Simulation summary

Formula; Space group; Case; Method; Remark; Result
ordered ZrS1.25Se0.5Te0.25; P3m1; external pressure of 8 GPa; r²SCAN+D3(BJ); doubtful: the average over energy may be far from the value at the Fermi level itself, and can even change the other way; density of states within about 0.4 eV of the Fermi level 0.363 states/eV per atom
IrRh5Al8; P2/m; +1.5% biaxial strain in the (001) plane; SCAN; -; density of states within about 0.4 eV of the Fermi level 0.413 states/eV per atom
Nb8Sn3AuC4 (niobium tin gold carbide); Imm2; external pressure of 3 GPa; DFT-PBEsol; -; density of states within about 0.4 eV of the Fermi level 0.492 states/eV per atom
LuScCu2Si2 (lutetium scandium copper silicide); P-6m2; -; DFT-r2SCAN; -; density of states within about 0.4 eV of the Fermi level 0.356 states/eV per atom
Pd4In3Sn3 intermetallic; P2/m; -; DFT-r2SCAN; -; "density of states within about 0.4 eV of the Fermi level 0.359 states/eV per atom; energy relative to the P2/c order -2.172 meV/atom"
NbWS2Se2; Pm; +1.6% biaxial strain parallel to (001); v2-sregTM; -; density of states within about 0.4 eV of the Fermi level 0.364 states/eV per atom
Pd2Bi intermetallic; Cmc2_1; using the Pd2Sb cell parameters; optB88-vdW; -; density of states within about 0.4 eV of the Fermi level 0.327 states/eV per atom
Ba3CaPb2O9 (barium calcium lead oxide); P-3m1; -; BEEF-vdW; -; density of states within about 0.4 eV of the Fermi level 0.898 states/eV per atom
CrAu2Ni; I-4m2; on the lattice of CrPt2Ni; DFT-PBEsol; -; "density of states within about 0.4 eV of the Fermi level 0.791 states/eV per atom; largest spin moment on one atom 2.945 μB"
PdAgZnAl intermetallic; P4_2/mmc; -; DFT-r2SCAN; doubtful; "density of states within about 0.4 eV of the Fermi level 0.235 states/eV per atom; energy relative to the F-43m order 1.788 meV/atom"
Ti3MnPt12 intermetallic; Im-3m; using the MnCr3Pt12 cell parameters; DFT-r2SCAN; -; "density of states within about 0.4 eV of the Fermi level 0.457 states/eV per atom; spin polarisation near the Fermi level 6.43 %; shear modulus (Hill average) 117.1 GPa; Young's modulus (Hill average) 306.9 GPa; elastic constant C11 378.6 GPa; elastic constant C12 214.7 GPa"
Nb2AlSn3 intermetallic; Fdd2; -; r²SCAN+rVV10; -; density of states within about 0.4 eV of the Fermi level 0.465 states/eV per atom